| Crystal | Space group | Case | Functional | Result |
|---|---|---|---|---|
| ordered W₀.₅Mo₀.₅S₂ | - | atomically thin sheet, in-plane ε_xx = ε_yy = -1.5% | LDA+SOC | theoretical band gap 1.60 eV |
| ordered CdS₀.₁₂₅Se₀.₈₇₅ | #6 | strained +4.5% in shear between [100] and [001] | PBEsol | average electron effective mass 0.06 m_0 |